DFT-LDA gives the (0001) surface plane of TiGe in P63/mmc (thickness t = 10.1 Å) a DOS at E_F of 0.311 states/eV per atom.